First-principles data

Calculations on germanium atoms randomly occupying molybdenum lattice sites in molybdenum (#229) (c = 12.0/100 per lattice site, no phonons, direction-averaged) with PBEsol + Kubo-Greenwood yield a residual resistivity of 90.2 μΩ cm and a residual resistivity per defect concentration of 7.5 μΩ cm per % of sites.